We ran GGA-PBEsol on Al2 As1 P1 [P$\bar{4}$m2, no. 115] (-1.2% strain applied along the [001] axis) and found that its cell volume per atom is 21.5 Å3/atom.